{"formula": "gas-phase reaction Al(iBu)3 + HF → Al(iBu)2F + isobutane", "xc": "ωB97M-V//PBE0-D3(BJ)", "ΔrH(298 K) [kJ mol⁻¹]": -194.9, "reaction free energy at 298 K and 1 bar [kJ mol⁻¹]": -207, "reaction free energy at 500 K and 1 bar [kJ mol⁻¹]": -217, "reaction free energy at 700 K and 1 bar [kJ mol⁻¹]": -226}
{"formula": "gas-phase reaction Ir(allyl)(C2H4)2 + NH3 → Ir(NH2)(C2H4)2 + propene", "xc": "ωB97M(2)//PBE0-D3(BJ)", "remark": "not checked against measurements", "ΔrH(298 K) [kJ mol⁻¹]": 122.8}
{"formula": "gas-phase reaction ZrCl3(StBu) → ZrCl3(SH) + Me2C=CH2", "xc": "ωB97M-V//PBE0-D3(BJ)", "remark": "not checked against measurements", "ΔrH(298 K) [kJ mol⁻¹]": 77.8, "reaction free energy at 298 K and 1 bar [kJ mol⁻¹]": 20, "reaction free energy at 500 K and 1 bar [kJ mol⁻¹]": -21, "reaction free energy at 700 K and 1 bar [kJ mol⁻¹]": -62}
{"formula": "gas-phase reaction MoCl5 + Si(NH2)(OSiH3)3 → Mo(NH2)Cl4 + SiCl(OSiH3)3", "case": "second reactant: a molecular model of an amino group on oxide; surface modeled: silicon oxynitride", "xc": "CCSD(T)//ωB97X-D3(BJ)", "remark": "not checked against measurements", "reaction enthalpy ΔH_r (298 K) [kJ mol⁻¹]": -55.5}
{"formula": "gas-phase reaction GaH2(NMe2) → GaH + HNMe2", "xc": "ωB97M-V//PBE0-D3(BJ)", "remark": "not checked against measurements", "ΔrH(298 K) [kJ mol⁻¹]": 110.3, "reaction free energy at 298 K and 1 bar [kJ mol⁻¹]": 66, "reaction free energy at 500 K and 1 bar [kJ mol⁻¹]": 37, "reaction free energy at 700 K and 1 bar [kJ mol⁻¹]": 9}
{"formula": "gas-phase formation of RhHF5 and SiHCl2F from RhF6 and SiH2Cl2 via ligand exchange", "xc": "PBE0-D3(BJ)//ωB97X-D3(BJ)", "remark": "not checked against measurements; a species has a lower, rearranged form", "reaction enthalpy ΔH_r (298 K) [kJ mol⁻¹]": -194.2}
{"formula": "the gas-phase reaction Si(CH3)3(N(CH3)2) + SiCl(OSiH3)3 → SiCl(CH3)3 + Si(OSiH3)3(N(CH3)2)", "case": "second reactant: a molecular model of a chloride; surface modeled: silica", "xc": "PBE0-D3(BJ)//ωB97X-D3(BJ)", "remark": "not checked against measurements", "reaction enthalpy ΔH_r (298 K) [kJ mol⁻¹]": -31.8}
{"formula": "gas-phase reaction CoI2 → CoI + I", "xc": "ωB97M-V//PBE0-D3(BJ)", "remark": "not checked against measurements; unsure, as CCSD(T) disagrees; spin-orbit coupling is treated only roughly", "heat of reaction, ΔH, at 298 K [kJ mol⁻¹]": 261.8}
{"formula": "gas-phase reaction Ge2H6 → GeH2 + GeH4", "xc": "ωB97M-V//PBE0-D3(BJ)", "remark": "not checked against measurements", "ΔrH(298 K) [kJ mol⁻¹]": 168.9, "reaction free energy at 298 K and 1 bar [kJ mol⁻¹]": 128, "reaction free energy at 500 K and 1 bar [kJ mol⁻¹]": 99, "reaction free energy at 700 K and 1 bar [kJ mol⁻¹]": 72}
{"formula": "gas-phase reaction Ti(CH3)2Cp2 → Ti(CH3)2Cp + Cp", "xc": "CCSD(T)//PBE0-D3(BJ)", "remark": "not checked against measurements", "heat of reaction, ΔH, at 298 K [kJ mol⁻¹]": 348.4}
{"formula": "gas-phase ligand exchange Rh(cod)Cp + AlH3 → RhH(cod) + AlH2Cp", "case": "cod: 1,5-cyclooctadiene", "xc": "PW6B95-D3(BJ)//ωB97X-D3(BJ)", "remark": "not checked against measurements", "reaction enthalpy ΔH_r (298 K) [kJ mol⁻¹]": 113.0}
{"formula": "the gas-phase ligand exchange IrH(CO)4 + Al(CH3)3 → Ir(CH3)(CO)4 + AlH(CH3)2", "xc": "ωB97M-V//ωB97X-D3(BJ)", "remark": "not checked against measurements", "reaction enthalpy ΔH_r (298 K) [kJ mol⁻¹]": 77.1, "ΔG_r at 1 bar and 100 °C [kJ mol⁻¹]": 77.3, "ΔG_r at 1 bar and 200 °C [kJ mol⁻¹]": 77.1, "ΔG_r at 1 bar and 300 °C [kJ mol⁻¹]": 76.9, "ΔG_r at 1 bar and 400 °C [kJ mol⁻¹]": 76.6}
{"formula": "gas-phase reaction PdCp(allyl) + HF → PdCpF + propene", "xc": "CCSD(T)//PBE0-D3(BJ)", "remark": "not checked against measurements; a ground state's spin is unsure", "ΔrH(298 K) [kJ mol⁻¹]": 161.6}
{"formula": "the gas-phase reaction Nb((CH3)3CN)(N(CH3)2)3 → Nb((CH3)3CN)(CH3NCH2)(N(CH3)2) + HN(CH3)2", "xc": "r2SCAN+rVV10//PBE0-D3(BJ)", "remark": "not checked against measurements", "heat of reaction, ΔH, at 298 K [kJ mol⁻¹]": 231.9}
{"formula": "gas-phase reaction SnMe3(NEtMe) → SnMe3(NHMe) + C2H4", "xc": "r2SCAN-D4//PBE0-D3(BJ)", "remark": "not checked against measurements", "ΔrH(298 K) [kJ mol⁻¹]": 84.0}
{"formula": "the gas-phase protolysis MoO2Cl2 + (CH3)2NNH2 → MoO2(CH3N(CH3)NH)Cl + HCl", "xc": "r2SCAN-D4//ωB97X-D3(BJ)", "remark": "the same calculation in ωB97M-V missed its lab check on transition metals' reaction enthalpies", "reaction enthalpy ΔH_r (298 K) [kJ mol⁻¹]": 1.8}
{"formula": "gas-phase reaction HfI4 + Si(NH2)4 → Hf(NHSi(NH2)3)I3 + HI", "case": "second reactant: a molecular model of an amino group; surface modeled: silicon nitride", "xc": "ωB97M-V//ωB97X-D3(BJ)", "remark": "not checked against measurements; the pair has a much lower bound form, so the molecule may stay on the site instead; the new group bends back onto the metal, which a surface may not allow", "reaction enthalpy ΔH_r (298 K) [kJ mol⁻¹]": -32.4, "ΔG_r at 1 bar and 100 °C [kJ mol⁻¹]": -28.7, "ΔG_r at 1 bar and 200 °C [kJ mol⁻¹]": -27.3, "ΔG_r at 1 bar and 300 °C [kJ mol⁻¹]": -26.0, "ΔG_r at 1 bar and 400 °C [kJ mol⁻¹]": -24.7}
{"formula": "gas-phase reaction SnH3(vinyl) → SnH2 + C2H4", "xc": "CCSD(T)//PBE0-D3(BJ)", "remark": "not checked against measurements", "ΔrH(298 K) [kJ mol⁻¹]": 55.3}
{"formula": "gas-phase reaction Co(acac)2 + NH3 → Co(NH2)(acac) + Hacac", "case": "acac: acetylacetonato", "xc": "r2SCAN-D4//PBE0-D3(BJ)", "remark": "not checked against measurements", "ΔrH(298 K) [kJ mol⁻¹]": 149.2}
{"formula": "gas-phase reaction Al(CH3CH(CH3)O)(CH3)2 + cyclo[OSiH2OSiH2OSiH2OSiH2] → Al(OSiH2OSiH2OSiH2OSiH2OCH(CH3)2)(CH3)2", "case": "second reactant: a molecular model of a siloxane ring of four Si; surface modeled: silica", "xc": "PW6B95-D3(BJ)//ωB97X-D3(BJ)", "remark": "not checked against measurements; the new group bends back onto the metal, which a surface may not allow; the bond is only partly broken in the product", "reaction enthalpy ΔH_r (298 K) [kJ mol⁻¹]": -113.0}
{"formula": "the gas-phase reaction CHCCHCCCHCHO → CHCCHCCCH + HCO", "xc": "ωB97M(2)//PBE0-D3(BJ)", "remark": "not checked against measurements", "heat of reaction, ΔH, at 298 K [kJ mol⁻¹]": 336.5}
{"formula": "gas-phase reaction AlH2(N(CH3)2) → AlH3 + CH3NCH2", "xc": "r2SCAN+rVV10//PBE0-D3(BJ)", "remark": "the same calculation in ωB97M-V missed its lab check", "heat of reaction, ΔH, at 298 K [kJ mol⁻¹]": 201.0}
{"formula": "gas-phase reaction Zr(OMe)4 + HF → ZrF(OMe)3 + MeOH", "xc": "ωB97M(2)//PBE0-D3(BJ)", "remark": "not checked against measurements", "ΔrH(298 K) [kJ mol⁻¹]": -47.5}
{"formula": "gas-phase reaction Rh(C2H4)2Cp → Rh(C2H4)Cp + C2H4", "xc": "r2SCAN+rVV10//PBE0-D3(BJ)", "remark": "not checked against measurements", "heat of reaction, ΔH, at 298 K [kJ mol⁻¹]": 185.8}